With rev-vdW-DF2, we obtain for solid Y(thd)3(bipy) (molecular crystal, space group P-1, 2 formula units per primitive cell, hypothetical packing copied from the Dy analogue) a mean Y-O bond length of 2.316 Å, a mean Y-N bond length of 2.578 Å, a shortest intermolecular H-H contact of 2.03 Å, a shortest intermolecular C-H contact of 2.69 Å and a shortest intermolecular C-C contact of 3.38 Å.